- CaScReH6 (F-43m): PBEsol, quasi-harmonic to first order mean linear thermal expansivity at 300 K calculated with the PBEsol functional 22.5 10⁻⁶/K, average Grüneisen parameter at 300 K (PBEsol) 2.20
- ZrMoC2 (P63/mmc): PBEsol, quasi-harmonic to first order mean linear thermal expansivity at 300 K calculated with the PBEsol functional 4.3 10⁻⁶/K, DFT-PBEsol average linear TEC in the range 300–1000 K 5.5 10⁻⁶/K, average Grüneisen parameter at 300 K (PBEsol) 1.48
- ThRu2P2 (P-3m1): PBEsol, quasi-harmonic to first order mean linear thermal expansivity at 300 K calculated with the PBEsol functional 5.7 10⁻⁶/K, DFT-PBEsol average linear TEC in the range 300–1000 K 6.2 10⁻⁶/K, average Grüneisen parameter at 300 K (PBEsol) 1.43, PBEsol thermal pressure coefficient at 300 K 3.06 MPa/K
- Pd2Ga3 (P-3m1): PBEsol, quasi-harmonic to first order mean linear thermal expansivity at 300 K calculated with the PBEsol functional 13.3 10⁻⁶/K, DFT-PBEsol average linear TEC in the range 300–1000 K 13.6 10⁻⁶/K, average Grüneisen parameter at 300 K (PBEsol) 1.90, PBEsol thermal pressure coefficient at 300 K 4.73 MPa/K
- NiSi2AsP2 (Imm2): PBEsol, quasi-harmonic to first order mean linear thermal expansivity at 300 K calculated with the PBEsol functional 3.7 10⁻⁶/K, DFT-PBEsol average linear TEC in the range 300–1000 K 4.9 10⁻⁶/K, average Grüneisen parameter at 300 K (PBEsol) 0.58, PBEsol thermal pressure coefficient at 300 K 1.15 MPa/K
- skutterudite ThPt4Ge12: PBEsol, quasi-harmonic to first order mean linear thermal expansivity at 300 K calculated with the PBEsol functional 9.7 10⁻⁶/K, DFT-PBEsol average linear TEC in the range 300–1000 K 10.1 10⁻⁶/K, average Grüneisen parameter at 300 K (PBEsol) 1.68, PBEsol thermal pressure coefficient at 300 K 3.58 MPa/K
- ScZr (Pmmn): PBEsol, quasi-harmonic to first order mean linear thermal expansivity at 300 K calculated with the PBEsol functional 6.7 10⁻⁶/K, DFT-PBEsol average linear TEC in the range 300–1000 K 7.1 10⁻⁶/K, average Grüneisen parameter at 300 K (PBEsol) 0.86
- ThIr (Pnma): PBEsol, quasi-harmonic to first order mean linear thermal expansivity at 300 K calculated with the PBEsol functional 6.4 10⁻⁶/K, DFT-PBEsol average linear TEC in the range 300–1000 K 6.5 10⁻⁶/K, average Grüneisen parameter at 300 K (PBEsol) 1.45
- rock-salt calcium selenide (Fm-3m): PBEsol, quasi-harmonic to first order mean linear thermal expansivity at 300 K calculated with the PBEsol functional 14.7 10⁻⁶/K, DFT-PBEsol average linear TEC in the range 300–1000 K 15.3 10⁻⁶/K, average Grüneisen parameter at 300 K (PBEsol) 1.45, PBEsol thermal pressure coefficient at 300 K 2.26 MPa/K
- ZrBeP (P63/mmc): PBEsol, quasi-harmonic to first order mean linear thermal expansivity at 300 K calculated with the PBEsol functional 10.3 10⁻⁶/K, DFT-PBEsol average linear TEC in the range 300–1000 K 11.8 10⁻⁶/K, average Grüneisen parameter at 300 K (PBEsol) 1.88, PBEsol thermal pressure coefficient at 300 K 4.67 MPa/K
- Yb2TlPb2 (Cmmm): PBEsol, quasi-harmonic to first order mean linear thermal expansivity at 300 K calculated with the PBEsol functional 22.5 10⁻⁶/K, average Grüneisen parameter at 300 K (PBEsol) 1.91, PBEsol thermal pressure coefficient at 300 K 2.96 MPa/K
- alpha-ruthenium tetraphosphide (P21/c): PBEsol, quasi-harmonic to first order mean linear thermal expansivity at 300 K calculated with the PBEsol functional 5.3 10⁻⁶/K, DFT-PBEsol average linear TEC in the range 300–1000 K 6.2 10⁻⁶/K, average Grüneisen parameter at 300 K (PBEsol) 1.16
- Tl4Te3 (I-43d): PBEsol, quasi-harmonic to first order mean linear thermal expansivity at 300 K calculated with the PBEsol functional 28.6 10⁻⁶/K, average Grüneisen parameter at 300 K (PBEsol) 2.22, PBEsol thermal pressure coefficient at 300 K 2.99 MPa/K